Formula	Symmetry	Method	Remark	Result
WNi2O5	#2	r2SCAN+U	the magnetic order is undecided	total magnetic moment per atom 0.2 μ_B/atom
Pt7Sc4Ge6	#229	r²SCAN	-	total magnetic moment per atom 0.0 μ_B/atom
LaAu3C3	Cm	r²SCAN	-	E_f -0.4 eV per atom
Sc3VCr2CH	#227	r²SCAN	-	B0 97 GPa